Computed values

initially unpassivated, dimerized germanium (100) in the buckled p(2×2) structure, after taking up 0.8 HF per nm² by adsorption, reaction HF(g) → HF(surface, split or whole), surface area of 1.28 nm² per cell; HSE06//r²SCAN+rVV10 (remark: r2SCAN+rVV10 missed its lab check on metals); integral reaction energy at this coverage, averaged from zero coverage -1.44 eV